Calculated properties

compound  system  functional  remark  result
otherwise clean InP(001)-2×4 with mixed dimers  reaction CH3* → CH3(g) (desorption of a radical) at a surface In atom, a neighbouring P bears nothing, 2.77 nm² cell  r²SCAN+rVV10  -  length of the In-C bond before it breaks 2.17 Å
pair of neutral Fe and Y atoms in vacuum  lowest electronic state found, spin-unrestricted  scalar-relativistic r²SCAN  -  expectation value of S² (2 Å apart) 1.41
P segregant at the Ti-terminated Ir(111)/TiN(111) coincidence interface  substituting for Ir 1.0 Å from the interface plane, one solute atom per 1.02 nm², matched at 16:13 surface cells, rotated by 13.9°, TiN strained by 0.8% and 0.8%  DFT (r2SCAN)  not checked against measurements; an idealized interface, with no sites tried inside the TiN  segregation energy from a substitutional site in bulk Ir (negative if bound) -0.37 eV
hydrogen at an interstitial site near the junction of monoclinic-phase HfO$_2$(001) and amorphous SiO$_2$  1.5 Å into the amorphous SiO2 from interface 1, bonded to 1 O at charge +1, bonded to 1 Si at charge -1  HISS  one site in one model; the H stays a proton, with its electrons on the stack's own atoms; the same calculation in HSE06 missed its lab check  effective correlation energy U (charge 0) -2.43 eV